Simulation summary

At the optB88-vdW level, La2HfZrGe2 in #12 (remark: doubtful: it includes the strain energy of another functional's geometry) shows an energy of mixing from LaZrGe and LaHfGe in the I4/mmm structure of 0.321 meV/atom.